First-principles data

formula, system, theory, remark, "infrared intensity per cell, sum of the two in-plane polarizations [km/mol]"
a-SiO₂ with 4.1 surface OH sites per nm², "band of the antisymmetric Si-O stretch of O bonded to C and Si (mixed with the skeletal bend at Si bonded to C and three O; O-C stretch of CH3 bonded to O; one mode per cell) at the reacting site after the step O-H* + Si(nPr)(OMe)3 → O-Si(nPr)(OMe)2* + MeOH, cell covering 1.5 square nanometres", GGA-PBEsol, "not checked against measurements; one small patch, and a learned potential made the glass; another conformer than in r2SCAN+rVV10; the product may have lower forms; rough, from few k-points", 170
(0001) face of beta-Si₃N₄ carrying 6.0 NH₂ sites and 6.0 NH sites per nm², "band of the bend of NH bonded to two Si (the 2nd highest in wavenumber of 4 such; one mode per cell) at the reacting site after the step N-H* + SiCl4 → N-SiCl3* + HCl, cell covering 1.5 square nanometres", GGA-PBEsol, "not checked against measurements; the product may have lower forms; rough, from few k-points", 220
otherwise H-covered Si(110), "band of the scissor of SiH2 bonded to Ge and Si (one mode per cell) at the reacting site after the step Si2H6(g) → Si2H5* + H* (at two bonded surface atoms (bare Si and bare Ge)), 1.3 nm² cell", GGA-PBEsol, "not checked against measurements; the product may have lower forms; rough, from few k-points", 10